Calculated properties

r²SCAN run on wurtzite-type AlN substituted with zinc on 18.8% of the cation sites and compensating nitrogen vacancies on 6.25% of the nitrogen sites, unstressed, one Al₃₉Zn₉N₄₅ SQS, uniform polarity inversion across the flat-layer hexagonal state finished: Ps along c (ΔP/2) = 116.5 μC/cm²
LDA run on wurtzite AlN with 16.7% B on the cation sublattice, unstressed, one Al₄₀B₈N₄₈ SQS, uniform polarity inversion across the flat-layer hexagonal state finished: Ps along c (ΔP/2) = 144.5 μC/cm²
r²SCAN+rVV10 run on wurtzite GaN with 8.33% B on the cation sublattice, biaxially strained (+2%) (0001) film, single Ga₄₄B₄N₄₈ SQS, coherent polarization reversal through the layered hexagonal phase finished: Ps along c (ΔP/2) = 131.1 μC/cm², average anion displacement relative to the cations = 1.198 angstrom, effective charge of an anion over its travel = -3.03 e
r²SCAN run on wurtzite Al₀.₈₃Sc₀.₁₇N with 2.08% Y on the cation sublattice, unstressed, one Al₃₉Sc₈YN₄₈ SQS, uniform polarity inversion across the flat-layer hexagonal state finished: Ps along c (ΔP/2) = 122.7 μC/cm²
LDA run on wurtzite AlN with 8.33% Ga on the cation sublattice, unstressed, one Al₄₄Ga₄N₄₈ SQS, uniform polarity inversion across the flat-layer hexagonal state finished: Ps along c (ΔP/2) = 136.5 μC/cm²
r²SCAN+rVV10 run on wurtzite AlN with 25% Y on the cation sublattice, unstressed, one Al₃₆Y₁₂N₄₈ SQS, uniform polarity inversion across the flat-layer hexagonal state finished: Ps along c (ΔP/2) = 112.2 μC/cm², average anion displacement relative to the cations = 1.120 angstrom, effective charge of an anion over its travel = -2.99 e
r²SCAN+rVV10 run on wurtzite Al0.83Sc0.17N with Y on 4.17% of the cation sites, stress-free, one quasi-random Al38Sc8Y2N48 cell, uniform polarization reversal through the layered hexagonal structure finished: Ps along c (ΔP/2) = 120.5 μC/cm², average anion displacement relative to the cations = 1.131 angstrom, effective charge of an anion over its travel = -2.98 e
r²SCAN+rVV10 run on wurtzite Al₀.₇₅Sc₀.₂₅N with 16.7% Ga on the cation sublattice, unstressed, one Al₂₈Sc₁₂Ga₈N₄₈ SQS, uniform polarity inversion across the flat-layer hexagonal state finished: Ps along c (ΔP/2) = 119.1 μC/cm², average anion displacement relative to the cations = 1.130 angstrom, effective charge of an anion over its travel = -3.00 e